Computed values

| formula | symmetry | system | method | density of states within about 0.4 eV of the Fermi level [states/eV per atom] |
|---|---|---|---|---|
| MgZrCu4 | F-43m, No. 216 | neutral Mg monovacancy, supercell of 24 atoms | GAM | 0.563 |